With rev-vdW-DF2, we obtain for (CH3)2NNH2 adsorbed on Ru(0001) precovered with 9.8 NH per nm² (1.02 nm² cell) a d_C–N of the adsorbed species of 1.46 Å and an intra-adsorbate N–N bond length of 1.43 Å.
With rev-vdW-DF2, we obtain for SiH3N(CH3)2/Si-terminated NbSi2(10-12) with an Cl precoverage of 9.1 nm⁻² (lateral cell area: 1.53 nm²) (remark: the surface itself rearranges; an adsorbed state may be short-lived; the layer has a lower arrangement that the search missed; the search may have missed a lower arrangement of the layer; may include a further rebuilding of the surface) a d_C–N of the adsorbed species of 1.45 Å, a d_N–Si of the adsorbed species of 1.72 Å and a longest Si-H bond length in the adsorbate of 1.51 Å.